Computed values

Ga2Ru2La2C in C2/m by r²SCAN -> number of 4s electrons per gallium atom in filled states 1.2, mean energy of the filled gallium 4s states measured from the Fermi level -6.36 eV, number of 4p electrons per gallium atom in filled states 2.1, mean energy of the filled gallium 4p states measured from the Fermi level -2.03 eV, number of 2p electrons per carbon atom in filled states 2.9, mean energy of the filled carbon 2p states measured from the Fermi level -4.08 eV
RbMg4Sb2As in P4/mmm by r2SCAN+rVV10 -> number of 4p electrons per rubidium atom in filled states 6.0, barycentre of the filled part of the Rb 4p band referenced to the valence band edge Ev -11.36 eV, number of 5s electrons per antimony atom in filled states 1.8, barycentre of the filled part of the Sb 5s band referenced to the valence band edge Ev -8.39 eV, number of 5p electrons per antimony atom in filled states 4.8, barycentre of the filled part of the Sb 5p band referenced to the valence band edge Ev -1.31 eV
CoK2P4O12 in Cc by r2SCAN+U -> number of 2p electrons per oxygen atom in filled states 5.0, barycentre of the filled part of the O 2p band referenced to the valence band edge Ev -3.69 eV
Al4Zn2Ca in Cmmm by r²SCAN -> number of 3d electrons per zinc atom in filled states 9.9, mean energy of the filled zinc 3d states measured from the Fermi level -7.86 eV, number of 3p electrons per aluminum atom in filled states 2.5, mean energy of the filled aluminum 3p states measured from the Fermi level -3.95 eV
Cr3GeN in Cmcm by r²SCAN -> number of 2p electrons per nitrogen atom in filled states 4.2, mean energy of the filled nitrogen 2p states measured from the Fermi level -5.70 eV
C2H5KN3O3PS2 in P-1 by r2SCAN+rVV10 -> number of 2p electrons per oxygen atom in filled states 4.8, barycentre of the filled part of the O 2p band referenced to the valence band edge Ev -3.97 eV, number of 2p electrons per nitrogen atom in filled states 3.9, barycentre of the filled part of the N 2p band referenced to the valence band edge Ev -5.80 eV, number of 1s electrons per hydrogen atom in filled states 0.4, barycentre of the filled part of the H 1s band referenced to the valence band edge Ev -7.86 eV
InZnPtLa2 in P21/m by r²SCAN -> number of 3d electrons per zinc atom in filled states 9.9, mean energy of the filled zinc 3d states measured from the Fermi level -7.26 eV, number of 5s electrons per indium atom in filled states 1.3, mean energy of the filled indium 5s states measured from the Fermi level -5.41 eV, number of 5p electrons per indium atom in filled states 2.6, mean energy of the filled indium 5p states measured from the Fermi level -1.50 eV
T′-CuPr2O4 in I4/mmm by r2SCAN+U -> number of 5d electrons per praseodymium atom in filled states 1.3, barycentre of the filled part of the Pr 5d band referenced to the valence band edge Ev -2.15 eV, number of 3d electrons per copper atom in filled states 9.3, barycentre of the filled part of the Cu 3d band referenced to the valence band edge Ev -3.87 eV, number of 2p electrons per oxygen atom in filled states 4.9, barycentre of the filled part of the O 2p band referenced to the valence band edge Ev -1.68 eV
Hf4N3 in I4/mmm by r²SCAN -> number of 5d electrons per hafnium atom in filled states 2.6, mean energy of the filled hafnium 5d states measured from the Fermi level -3.33 eV, number of 2p electrons per nitrogen atom in filled states 4.1, mean energy of the filled nitrogen 2p states measured from the Fermi level -5.52 eV
AlCaSr in C2/m by r²SCAN -> number of 3p electrons per aluminum atom in filled states 3.1, mean energy of the filled aluminum 3p states measured from the Fermi level -1.45 eV
Rh4RuNi5 in C2/m by r²SCAN -> number of 3d electrons per nickel atom in filled states 8.7, mean energy of the filled nickel 3d states measured from the Fermi level -2.21 eV, number of 4d electrons per ruthenium atom in filled states 7.2, mean energy of the filled ruthenium 4d states measured from the Fermi level -3.13 eV, number of 4d electrons per rhodium atom in filled states 8.3, mean energy of the filled rhodium 4d states measured from the Fermi level -3.12 eV
C8H11Cl2O2PPd in P-1 by r2SCAN+rVV10 -> number of 4d electrons per palladium atom in filled states 8.9, barycentre of the filled part of the Pd 4d band referenced to the valence band edge Ev -1.78 eV, number of 1s electrons per hydrogen atom in filled states 0.7, barycentre of the filled part of the H 1s band referenced to the valence band edge Ev -5.11 eV, number of 2p electrons per carbon atom in filled states 2.9, barycentre of the filled part of the C 2p band referenced to the valence band edge Ev -4.54 eV